According to PBE0@PBE, an ultrathin sheet of Pb$_{2}$SSe (biaxially strained in plane by +1.5%) has a calculated band gap E$_{g}$ of 2.42 eV.
According to PBEsol, Cd$_{3}$Se$_{2}$Te (P3m1) ([0001] axis strained uniaxially by +0.75%) (remark: doubtful: the gap is so narrow that the bands may be crossed or inverted) has a calculated band gap E$_{g}$ of 0.03 eV.
At the LDA level, In$_{2}$AlN$_{3}$ (I-4m2) shows a calculated band gap E$_{g}$ of 0.73 eV.
At the PBE0@PBE level, InB$_{3}$N$_{2}$P$_{2}$ (Imm2) shows a calculated band gap E$_{g}$ of 1.77 eV.
According to HSEsol, Si$_{2}$CO$_{6}$ (C2) has a calculated band gap E$_{g}$ of 8.13 eV.
At the HSE06@PBE level, Sn$_{4}$Ge$_{4}$Te$_{9}$S$_{3}$ (P1) ([100] axis strained uniaxially by -3%) (remark: doubtful: the k-points may have missed a band edge, or a crossing of bands) shows a calculated band gap E$_{g}$ of 0.71 eV.
According to AM05, monoclinic Nb$_{6}$C$_{5}$ (biaxial ε$_{∥}$ = -2.4%, (001) plane) has a calculated band gap E$_{g}$ of 0.00 eV. When unstrained Nb6C5 (phase not stated) is measured, the band gap is 0 eV (a metal, no gap).
According to PBE0, Sr$_{4}$GeBr$_{4}$ (P-43m) (at the lattice parameters of Ca$_{4}$GeBr$_{4}$) has a calculated band gap E$_{g}$ of 1.49 eV.
At the LDA level, NbMoS$_{3}$Se (P3m1) ((0001) plane strained biaxially by +3.6%, remaining dimensions unchanged) shows a calculated band gap E$_{g}$ of 0.00 eV.
At the GFN1-xTB (tight binding) level, β-trisilicon tetranitride (biaxial ε$_{∥}$ = +1%, (0001) plane) shows a calculated band gap E$_{g}$ of 4.62 eV. Measurements on unstrained Si3N4 (amorphous) find a band gap of 5.0 eV (298 K).
At the HSE06@PBE level, cadmium metastannate (R32) (biaxial ε$_{∥}$ = +2%, (11-20) plane) shows a calculated band gap E$_{g}$ of 1.70 eV. In experiments on unstrained CdSnO3 (perovskite), the band gap is 3.0 eV.
At the GW (G0W0 from PBE) level, GeSiO$_{4}$ (P2$_{1}$2$_{1}$2) (biaxial ε$_{∥}$ = +2.4%, (100) plane) shows a calculated band gap E$_{g}$ of 4.90 eV.